First-principles data

[r²SCAN] Al16Ru7Zr6 (Fm-3m): average Bader volume of Zr = 16.5 Å³, average Bader volume of Ru = 32.6 Å³, average Bader volume of Al = 8.6 Å³
[r²SCAN] F6HgV (R-3): atomic volume = 14 Å³/atom
[r²SCAN+rVV10] BaBr8ThTl2 (Pmmm): nearest-neighbour bond length d(Th–Br) = 2.93 Å, nearest-neighbour bond length d(Tl–Br) = 3.22 Å, nearest-neighbour bond length d(Ba–Br) = 3.25 Å
[r²SCAN] ScCrPt4Ga2 (P4/mmm): Cr spin moment magnitude (with SOC) = 3.30 μ_B
[r²SCAN] PRhTe (P213): average electron effective mass = 1.60 m0
[r²SCAN+rVV10] Sr2ZnSbP (Cmc21): electron effective mass for density of states calculations = 1.1 m0, 300 K effective density of conduction-band states NC = 2.9e+19 per cm³, energy separation between the two lowest conduction bands = 0.77 eV, effective mass of holes = 0.25 m0, valence-band density-of-states effective mass = 0.34 m0, hole effective density of states (Nv) at 300 K = 4.9e+18 per cm³
[r²SCAN] As6NiPd (C2/m): PDOS(EF) of nickel 3d orbitals per eV per atom of Ni = 0.94, PDOS(EF) of palladium 4d orbitals per eV per atom of Pd = 0.48, PDOS(EF) of arsenic 4s orbitals per eV per atom of As = 0.093, PDOS(EF) of arsenic 4p orbitals per eV per atom of As = 0.37
[r²SCAN+rVV10] Cl8In3K3Mg (R-3m): electron effective mass for density of states calculations = 4.5 m0, 300 K effective density of conduction-band states NC = 2.4e+20 per cm³, energy separation between the two lowest conduction bands = 0.00 eV, effective mass of holes = 2.4 m0, valence-band density-of-states effective mass = 6.7 m0, hole effective density of states (Nv) at 300 K = 4.4e+20 per cm³
[r²SCAN+rVV10] K2SnHCl5 (Cmc21): nearest-neighbour bond length d(H–Cl) = 1.30 Å, nearest-neighbour bond length d(Sn–Cl) = 2.76 Å, nearest-neighbour bond length d(K–Cl) = 3.04 Å
[r²SCAN] BaSrPd3P3 (Immm): n(Ba 5p) per atom summed over filled states = 6.0, centre of gravity of the occupied Ba 5p states with respect to the Fermi energy = -13.14 eV, n(Pd 4d) per atom summed over filled states = 9.3, centre of gravity of the occupied Pd 4d states with respect to the Fermi energy = -3.09 eV, n(P 3p) per atom summed over filled states = 4.0, centre of gravity of the occupied P 3p states with respect to the Fermi energy = -3.61 eV
[r²SCAN+rVV10 shifted to the HSE06 gap] C12H8F12I2N2 (P-1): static index of refraction (electronic only) = 1.62, high-frequency dielectric constant = 2.62, index of refraction n for 589 nm light = 1.64, long-wavelength birefringence = 0.213, Δn(589 nm) = 0.233, νd = 43
[r²SCAN] AgS2V (C2/m): nearest-neighbour bond length d(Ag–S) = 2.37 Å, nearest-neighbour bond length d(V–S) = 2.40 Å
[r²SCAN+rVV10] AuCl3S (C2/c): closest S–S contact distance = 1.94 Å, nearest-neighbour bond length d(S–Cl) = 2.09 Å, nearest-neighbour bond length d(Au–Cl) = 2.29 Å
[r²SCAN] Al3BaRh2 (Cmcm): average Bader volume of Ba = 26.2 Å³, average Bader volume of Rh = 29.0 Å³, average Bader volume of Al = 11.2 Å³
[r²SCAN] HfLaN2 (R-3m): enthalpy of formation = -1.8 eV per atom
[r²SCAN] Li2SbSe3 (C2/m): mean ε2 over 800–2500 nm (interband only, no Drude term) = 4.8